crystal	space group	case	method	remark	result
HgAl2S4	I-4	neutral Hg-on-S antisite, 35-atom cell	GAM	-	M$_{tot}$ per cell 1.999 μ_B; maximum local spin moment 0.222 μ_B
VTaO$_{4}$	C2/m	neutral F interstitial defect (F$_{\mathrm{i}}$), 36-atom host supercell	mBEEF	-	M$_{tot}$ per cell 11 μ_B; maximum local spin moment 1.913 μ_B
Ru$_{2}$IrCo	P$\bar{6}$m2	Ni on the Ir site (NiIr), 25% Ni doping	DFT-PBEsol	doubtful	M$_{tot}$ per cell 3.276 μ_B
Cu3Au-type Ni$_{3}$In	-	Si on the Ni site (SiNi), site fraction 1/24	optPBE-vdW	doubtful	M$_{tot}$ per cell 0.014 μ_B
monoclinic InVO$_{4}$	C2/m	Te on the In site (Te$_{\mathrm{In}}$) (site 1 of 2), 25% Te doping	DFT-r2SCAN	-	M$_{tot}$ per cell 1 μ_B; maximum local spin moment 0.175 μ_B
CrPS$_{3}$Te	-	Zn on the Cr site (ZnCr) in a sheet, site fraction 1/6	DFT-r2SCAN	-	M$_{tot}$ per cell 14 μ_B; maximum local spin moment 3.014 μ_B
KAuH$_{3}$	I4/mmm	Ca on the K site (CaK), site fraction 1/8	DFT-HSE06	doubtful	M$_{tot}$ per cell 0.000 μ_B; maximum local spin moment 0.000 μ_B
Pt5NiP	P4/mmm	Cu substituting for Ni, 1 in 4	DFT-PBEsol	doubtful: the cells may be in different spin or electronic states, so their differences needn't come from the stated change	M$_{tot}$ per cell 3.361 μ_B
Ca$_{2}$LaAgF$_{8}$	I4/mmm	neutral Ag-on-Ca antisite defect (AgCa), 24-atom host supercell	DFT (LDA)	-	M$_{tot}$ per cell 1 μ_B; maximum local spin moment 0.242 μ_B
chalcopyrite AgGaS$_{2}$	-	W on the Ga site (WGa), site fraction 1/10	DFT (LDA)	-	M$_{tot}$ per cell 1 μ_B; maximum local spin moment 0.618 μ_B
SrVSi$_{2}$O$_{7}$	Cmcm	P on the O site (P$_{\mathrm{O}}$) (site 4 of 4), site fraction 1/28	DFT-PBEsol	-	M$_{tot}$ per cell 3 μ_B; maximum local spin moment 0.699 μ_B
ZnMoO$_{4}$	-	Li on the Zn site (LiZn) in a sheet, site fraction 1/6	DFT-PBEsol	doubtful: the moment doesn't fit the electron count, so bands are partly filled on this k-mesh	M$_{tot}$ per cell 0.873 μ_B; maximum local spin moment 0.064 μ_B
CaCu$_{3}$O$_{4}$	Cmmm	S on the O site (SO), 12.5% S doping	DFT-r2SCAN	-	M$_{tot}$ per cell 1.994 μ_B; maximum local spin moment 0.566 μ_B
PbTi$_{2}$SnO$_{6}$	Amm2	Mn on the Ti site (MnTi), site fraction 1/8	BLYP+U	-	M$_{tot}$ per cell 3.001 μ_B; maximum local spin moment 2.863 μ_B
ScInGaN3	Cc	neutral In vacancy, 36-atom cell	r2SCAN+rVV10	-	M$_{tot}$ per cell 3 μ_B; maximum local spin moment 0.654 μ_B
Co$_{2}$NiCu$_{3}$Al$_{6}$	Cm	Zn on the Cu site (ZnCu) (site 2 of 3), site fraction 1/9	DFT-PBEsol	doubtful	M$_{tot}$ per cell 0.653 μ_B
L12 CoPt$_{3}$	-	Ni on the Pt site (NiPt), site fraction 1/24	DFT-HSE06	doubtful	M$_{tot}$ per cell 25.52 μ_B
SrCa$_{2}$TeO$_{6}$	R$\bar{3}$	F on the O site (FO), site fraction 1/18	DFT-PBEsol	-	M$_{tot}$ per cell 1 μ_B; maximum local spin moment 0.145 μ_B
MnSe	Amm2	As substituting for Se (5-fold site), 1 in 12	r2SCAN+rVV10	-	M$_{tot}$ per cell 0.938 μ_B; maximum local spin moment 4.326 μ_B
Rb$_{4}$CuSi$_{2}$O$_{7}$	P$\bar{1}$	neutral O vacancy (VO) (site 4 of 4), 28-atom host supercell	DFT-r2SCAN	-	M$_{tot}$ per cell 2 μ_B; maximum local spin moment 0.617 μ_B
ZnSiO$_{3}$	Ibam	Mn on the Zn site (MnZn), site fraction 1/8	r2SCAN+rVV10	-	M$_{tot}$ per cell 5 μ_B; maximum local spin moment 4.189 μ_B
In4P2AsSb	P-4m2	Ge substituting for Sb, 1 in 4	r2SCAN+rVV10	doubtful	M$_{tot}$ per cell 0.333 μ_B; maximum local spin moment 0.096 μ_B
CaMg$_{2}$Ti$_{2}$O$_{7}$	Imm2	neutral O vacancy (VO) (site 4 of 4), 24-atom host supercell	DFT-r2SCAN	-	M$_{tot}$ per cell 2 μ_B; maximum local spin moment 0.513 μ_B
InGa$_{4}$NAs$_{4}$	Cm	neutral As vacancy (VAs) (site 4 of 4), 30-atom host supercell	DFT-r2SCAN	doubtful: the moment doesn't fit the electron count, so bands are partly filled on this k-mesh	M$_{tot}$ per cell 0.852 μ_B; maximum local spin moment 0.052 μ_B
Fr2CdTe2	Ibam	Sb substituting for Te, 1 in 12	r2SCAN+rVV10	-	M$_{tot}$ per cell 1 μ_B; maximum local spin moment 0.426 μ_B
In$_{3}$GaSe$_{3}$S	-	Zn on the Ga site (ZnGa) in a sheet, site fraction 1/4	r2SCAN+rVV10	-	M$_{tot}$ per cell 1 μ_B; maximum local spin moment 0.134 μ_B
tetragonal indium gallium aluminum nitride InGaAl₂N₄	P4̄2c	neutral aluminum vacancy (V_Al) (site 1 of 2), supercell size: 32 atoms	DFT-r2SCAN	-	M$_{tot}$ per cell 3 μ_B; maximum local spin moment 0.563 μ_B
Li$_{2}$VF$_{6}$	P4$_{2}$/mnm	Pb on the Li site (Pb$_{\mathrm{Li}}$), site fraction 1/8	WC	-	M$_{tot}$ per cell 5 μ_B; maximum local spin moment 1.236 μ_B
Cd$_{2}$HgZn$_{3}$S$_{6}$	P3m1	In on the Zn site (InZn) (site 1 of 3), site fraction 1/12	SOGGA	doubtful: the moment doesn't fit the electron count, so bands are partly filled on this k-mesh	M$_{tot}$ per cell 0.555 μ_B; maximum local spin moment 0.086 μ_B
MnAt2	C2/m	neutral Mn interstitial, 36-atom cell	r2SCAN+rVV10	doubtful: the moment doesn't fit the electron count, so bands are partly filled on this k-mesh	M$_{tot}$ per cell 4.287 μ_B; maximum local spin moment 4.621 μ_B
SrCuCrS$_{3}$	P2$_{1}$/m	neutral Cu self-interstitial (Cu$_{\mathrm{i}}$), 24-atom host supercell	SOGGA	doubtful: the moment doesn't fit the electron count, so bands are partly filled on this k-mesh	M$_{tot}$ per cell 12.7 μ_B; maximum local spin moment 3.078 μ_B
LiNbO3-type MgTiO$_{3}$	R3c	Na on the Mg site (NaMg), site fraction 1/8	DFT-PBEsol	-	M$_{tot}$ per cell 0.994 μ_B; maximum local spin moment 0.102 μ_B